First-principles data

PBEsol+DMFT predicts that Mo3Rh2Ni (P-6m2) has a highest long-lived on-site d-electron moment in the paramagnetic (PM) phase of 0.109 μ_B, a max. d-shell μ_inst of 1.786 μ_B and a quasiparticle mass enhancement factor m*/mb of 1.198.